Calculated properties

an extra F atom in amorphous Ta50Si20N30, mean over cells | r2SCAN on a learned potential's geometries (remark: a learned potential made the glass) | ⟨a⟩ along the easiest percolating path 1.5 Å